DFT results

formula & system & theory & remark & smallest of the three pseudocubic lattice parameters [Å] & intermediate axis length of the pseudocubic unit cell [Å] & pseudocubic long-axis length [Å] \\
\hline
Sr:ZrO₂ in the antipolar Pbca phase, 3.12 cation% Sr, with compensating V_O on 1.56% of O sites & clamped to the polar phase's (111) plane at +1% biaxial strain, in its own lowest orientation, one quasi-random Zr31SrO63 cell & LDA & not checked against measurements & 5.028 & 5.075 & 5.244 \\